DFT results

[DFT-PBE] NaCuCl2 (space group P4/mmm): calculated minimum direct energy gap = 1.235 eV